First-principles data

According to r²SCAN, a bismuth substitutional on tellurium (Bi_Te) in USbTe (P4/nmm, No. 129) (1-in-8 replacement) (remark: doubtful: it includes the strain energy of another functional's geometry) has an energy of substitution of 1.8 eV.
According to r²SCAN, Sr substituting for Ba in BaPt2In (P63/mmc) (1 in 8) has an energy of substitution of 0.1 eV.
At the HSE level, a molybdenum substitutional on gallium (Mo_Ga) in ZB gallium(III) arsenide (1-in-16 replacement) (remark: doubtful: it includes the strain energy of another functional's geometry) shows an energy of substitution of 3.1 eV.
According to PET-OMat-S (machine-learned potential), Sb substituting for Ta in LaTaO4 (Cmc21) (1 in 4) has an energy of substitution of 5.4 eV.
According to MACE-MPA-0 (machine-learned potential), Mo substituting for Ta in L12 TaCo3 (Pm-3m) (1 in 8) has an energy of substitution of 0.9 eV.
According to PET-OMat-S (machine-learned potential), Ga substituting for Si in Ni6SiS2 (I4mm) (1 in 4) has an energy of substitution of 0.5 eV.
According to HSE, a carbon substitutional on phosphorus (C_P) in Al2PBi (I-42d, No. 122) (1-in-8 replacement) (remark: doubtful: it includes the strain energy of another functional's geometry) has an energy of substitution of 2.5 eV.
According to r2SCAN+D3(BJ)-ATM, a sulfur substitutional on oxygen (S_O) (next to 2 Ir) in Ir2Ca2O7 (I4_1/amd, No. 141) (1-in-28 replacement) has an energy of substitution of 2.7 eV.
According to HSE, Au substituting for Pd in Pt9Pd2Sb (P4/mmm) (1 in 8) has an energy of substitution of 0.3 eV.
At the BEEF-vdW level, K substituting for Ba in Ba2Nb5O9 (P4/mmm) (1 in 4) shows an energy of substitution of 1.6 eV.
According to r2SCAN+D3(BJ)-ATM, a strontium substitutional on sodium (Sr_Na) in Na2B2Se7 (P-1, No. 2) (1-in-8 replacement) has an energy of substitution of -1.3 eV.
At the r2SCAN+rVV10 level, a sulfur substitutional on fluorine (S_F) (site 1 of 3) in MnSrF5 (C2/c, No. 15) (1-in-20 replacement) (remark: not the ground state; doubtful: it includes the strain energy of another functional's geometry) shows an energy of substitution of 4.0 eV.